Within r²SCAN, a Ga atom (bonded to 4 O; 3.60 Å from the defect) at interstitial H (charge +1; as a hydroxyl; nearest metals Ga at 2.4 Å, In at 2.6 Å, In at 2.8 Å, Zn at 2.9 Å and Ga at 3.1 Å) in amorphous InGaZnO4 cooled from the melt at 270 K/ps (remark: such values missed their lab check; a learned potential made the glass) is found to have a ⁷¹Ga quadrupole coupling C_Q (eQV_zz/h) of -14.0 MHz and an EFG asymmetry parameter η of 0.78.